First-principles data

formula  symmetry  system  functional  γ_surf [J/m2]
GaIrTeO6  P42nm  (101) surface  r2SCAN  1.2
TiCuSn (11-24) surface  No. 186  -  r2SCAN+rVV10  1.6
Ca2AuP (110) surface  No. 225  -  r2SCAN  0.7
bcc SF6  Im-3m  (100) surface  r2SCAN+rVV10  0.1